Calculated properties

Calculations on RbScGeCl₆ [P312, no. 149] with DFT (PBEsol) yield a calculated smallest direct gap of 3.137 eV. With DFT (PBEsol), we obtain for Sc₂CrMn₂Fe [C2/m, no. 12] (remark: doubtful) a lowest optical phonon at the zone centre (negative if imaginary) of 134.8 cm⁻¹. Calculations on PdCuSc₂ [Fm3̄m, no. 225] (with the lattice vectors of PdCuAl₂) with DFT (r2SCAN) yield a lowest optical phonon at the zone centre (negative if imaginary) of 159.4 cm⁻¹. Calculations on Ba₂SrNa [F4̄3m, no. 216] (with the lattice vectors of Ba₂SrCa) with DFT (PBEsol) yield a density of states within about 0.2 eV of the Fermi level of 1.492 states/eV per atom, a Drude plasma energy (mean over directions) of 2.769 eV and a resistivity times mean free path, ρλ (mean over directions) of 20.19 10⁻¹⁶ Ω m². Calculations on TaRuGe [P6̄m2, no. 187] with DFT (r2SCAN) yield a density of states within about 0.2 eV of the Fermi level of 0.466 states/eV per atom, a mean Fermi velocity of 6.200 10⁵ m/s, a Drude plasma energy (mean over directions) of 5.808 eV, a Drude plasma energy (in the basal plane) of 5.104 eV, a Drude plasma energy (along c) of 7.008 eV and a resistivity times mean free path, ρλ (mean over directions) of 9.862 10⁻¹⁶ Ω m². Calculations on HfTa₂W₃ [Amm2, no. 38] with DFT (PBEsol) yield a bulk modulus of 231 GPa. With r2SCAN+rVV10, we obtain for PdNiGe [P4/nmm, no. 129] (-1% [001] uniaxial strain) a density of states within about 0.2 eV of the Fermi level of 0.156 states/eV per atom, an energy relative to the unstrained cell of 0.907 meV/atom and a uniaxial stress, positive in tension of -2.234 GPa. Calculations on WV₂Si₆ [C222, no. 21] with DFT (PBEsol) yield a formation energy of -0.54 eV per atom.